DFT results

Crystal & Space group & Case & Functional & Remark & Result \\
\hline
Zn₆SSe₂Te₃ & P3m1, No. 156 & - & PET-OMAD-S (machine-learned potential) & - & elastic stiffness constant C44 21.13 GPa; ν_VRH 0.303; polycrystalline longitudinal sound velocity 4.065 km/s; transverse sound velocity vt of the polycrystalline aggregate 2.160 km/s; elastic Debye temperature θD 247.0 K \\
potassium silver titanium sulfide (K₂Ag₂TiS₄) & C222, No. 21 & - & HSE06 & - & computed band gap 2.55 eV \\
LiCdPTe₄ & I-4, No. 82 & -2.4% uniaxial strain along [110] & HSE12 & - & volume per atom 33.9 Å³/atom \\
sodium lithium zirconium fluoride (NaLiZrF₆) & P312, No. 149 & - & PBEsol & - & E_form -3.37 eV per atom \\
Hg₂MnZnS₂Se₂ & P1, No. 1 & +3% biaxial strain in the (001) plane, other dimensions held & r2SCAN+rVV10 & - & maximum local spin moment 4.431 μB \\
Sb3GaSe4Te2 & Cm & - & LDA & doubtful: it includes the strain energy of another functional's geometry & E_form -0.19 eV per atom \\
silver mercury tin sulfide (Ag₂HgSnS₄) & I-42m, No. 121 & +1% uniaxial strain along [001], other dimensions held & r2SCAN+SOC & - & elastic strain energy 0.547 meV atom⁻¹; stress along the uniaxial loading direction (positive for tension) 0.707 GPa \\
MgSn₂GeO₄ & I4mm, No. 107 & - & LDA & - & computed band gap 1.51 eV \\
sodium magnesium aluminum telluride (NaMg₂AlTe₄) & I-42m, No. 121 & - & HSE06 & - & computed band gap 3.05 eV \\
magnesium yttrium tin oxide (MgY₂SnO₆) & R-3, No. 148 & - & r2SCAN & - & crystal density 5.560 g/cc; average nearest-neighbor distance 2.088 angstrom; cell parameter a 5.570 angstrom; c lattice constant 13.90 angstrom; average distance from the Y site to its 3 nearest neighbors 2.208 angstrom \\
Lu2FeZnO6 & R-3 & - & MACE-MPA-0 (machine-learned potential) & - & B0 113 GPa \\
TaPtSe₃Te & Cm, No. 8 & -3.6% biaxial strain in the (100) plane & rVV10 & - & wavenumber of the lowest-lying optical phonon at the Brillouin zone centre (negative if imaginary) 69.84 1/cm \\